Simulation summary

Crystal	Symmetry	System	Theory	Remark	Ionization potential [eV]
WTe2 (tungsten(IV) telluride)	P-6m2	2D sheet, 3 layers	LDA+SOC	doubtful	4.72
Cd4ZnSeTe4	Cm	(010) surface, 6.7 Å film	PBEsol	-	5.32
K2BC3N3(010) surface	Fdd2	6.6 Å film	r²SCAN	-	3.91
As2Se3	-	S substituting for Se (3-fold site) in a sheet, 1 in 27	HISS	doubtful	5.87
Pb7S5Se2(010) surface	P-1	8.5 Å film	HSE06	-	4.72
In2HfSiO7	Cm	(010) surface, 13.2 Å film	LDA	-	7.13
In2Al3P2As3(100) surface	Imm2	8.1 Å film	r2SCAN+D4	-	5.37
Ge5Si	P21/m	(010) surface, 4.0 Å film, hydrogen-capped	SCAN	-	5.10